Computed values

According to r²SCAN, Tl2GeF6 (space group P-3m1) has an energy above the convex hull of 0.0 meV atom⁻¹, an E_coh of 3.94 eV/atom, a crystal density of 6.92 g/cm³ and a ΔHf (incl. SOC) of -2.416 eV/atom.

According to r²SCAN, TiNiP (space group P-62m) has an optical dielectric constant (real part, 633 nm) of 8.6 and an ε2 at 633 nm of 16.